{"compound": "a single Pt adatom on Ni(111) under 1.5% of biaxial compression", "method": "RPBE", "shortest distance to an Ni atom at the most stable adsorption site [Å]": 2.43, "vertical distance above the outermost atom of the clean surface, at the minimum-energy site [Å]": 1.97, "Bader charge at the lowest-energy site [e]": -0.38, "Hirshfeld spin moment (absolute value) of the adsorbed atom at its global-minimum adsorption site [μB]": 0.40, "hcp−fcc hollow-site energy difference [eV]": 0.037}